amorphous Si3N4 with surface densities of 4.3 NH2 and 4.3 NH per nm², reaction N-H* + Hf(MeCp)2Me2 → N-Hf(MeCp)2Me* + CH4 (Hf(MeCp)2Me2 = dimethylbis(methylcyclopentadienyl)hafnium), 2.33 nm² supercell, gas pressure 10 Pa / transition-state theory on optB88-vdW//r2SCAN+rVV10 (remark: r2SCAN+rVV10 missed its lab check on sticking probabilities; its edge-sharing tetrahedra may be unusually reactive; one patch of a glass that a learned potential made; the slab has a lower form) / Arrhenius activation energy of the surface reaction starting from the adsorbed state at 250 °C 0.95 eV / log10(k/s⁻¹) from the adsorbed state at 250 °C 1.6 / log10(k_−1/s⁻¹) for the reverse step at 250 °C -12.9 / log10 of the reactive uptake coefficient at 250 °C -7.7
amorphous TiO2 with 4.1 OH per nm², reaction O-H* + Ru(tmm)(CO)3 → O-Ru(CO)3(tmm·H)* (Ru(tmm)(CO)3 = tricarbonyl(trimethylenemethane)ruthenium) at a full inhibitor layer of pyridine (bound by pyridine + H* → C5H6N*; 1.4 per nm²), 1.46 nm² cell, gas at 10 Pa / transition-state theory on optB88-vdW//r2SCAN+rVV10 (remark: not checked against measurements; a higher saddle may lie on the way; an unconfirmed saddle; one patch of a glass that a learned potential made; the reference layer relaxed to a lower form; with estimated vibrations) / Arrhenius activation energy of the surface reaction starting from the adsorbed state at 250 °C 0.97 eV / log10(k/s⁻¹) from the adsorbed state at 250 °C 4.0 / log10(k_−1/s⁻¹) for the reverse step at 250 °C 6.3 / base-10 logarithm of the per-site forward rate in s⁻¹ at 250 °C, assuming no reverse reaction -2.1